Simulation summary

Formula  System  Theory  Remark  Result
amorphous Al2SiO5  reaction Al-O + H2 → Al-H + H-O of one molecule with one Al-O bond, at one 1.92 Å bond picked for a low transition state, with the attacked Al bonded to 5 O, and the leaving O to 3 Al at angles of 124° and 127° to the bond, at the transition state  r2SCAN+rVV10  a learned potential made the glass  Bader charge of the attacked Al 2.48 e; Bader charge of the leaving O -1.53 e; Bader charge of the molecule's attacking H -0.51 e; Bader charge of the transferred H 0.40 e
non-crystalline LaAlO₃  reaction Al-O + HF → Al-F + H-O of one molecule with one Al-O bond, at one 1.78 Å bond picked for a low transition state, with the attacked Al bonded to 4 O, and the leaving O to 3 Al and 1 La at angles of 91°, 92° and 175° to the bond, in the product  r2SCAN+rVV10  a learned potential made the glass; other bonds change too; the molecule falls apart with no barrier; the attacked bond doesn't fully break  Bader charge of the attacked Al 2.50 e; Bader charge of the leaving O -1.51 e; Bader charge of the molecule's F -0.87 e; Bader charge of the transferred H 0.65 e
non-crystalline Zr₂Al₂O₇  reaction Al-O + H2 → Al-H + H-O of one molecule with one Al-O bond, final state for a typical Al–O bond (1.83 Å), Al coordinated by 5 O, leaving O coordinated by 2 Al and 1 Zr, angles to the bond 105° and 152°  r2SCAN+rVV10  a learned potential made the glass; other bonds change too  Bader charge of the attacked Al 2.48 e; Bader charge of the leaving O -1.48 e; Bader charge of the molecule's attacking H -0.67 e; Bader charge of the transferred H 0.61 e
non-crystalline HfAl₂O₅  reaction Al-O + H2 → Al-H + H-O of one molecule with one Al-O bond, initial state with the molecule next to one typical site: 1.82 Å bond, target Al with 5 O neighbors, leaving O with 3 Al neighbors, angles to the bond 98° and 132°  r2SCAN+rVV10  a learned potential made the glass; other bonds change too  Bader charge of the attacked Al 2.50 e; Bader charge of the leaving O -1.65 e; Bader charge of the molecule's attacking H 0.08 e; Bader charge of the transferred H -0.14 e
amorphous Al3O3N  reaction Al-N + HCl → Al-Cl + H-N of one molecule with one Al-N bond, at one 1.84 Å bond picked as typical, with the attacked Al bonded to 1 O and 3 N, and the leaving N to 4 Al at angles of 102°, 107° and 118° to the bond, before the molecule comes  r2SCAN+rVV10  a learned potential made the glass  Bader charge of the attacked Al 2.41 e; Bader charge of the leaving N -2.35 e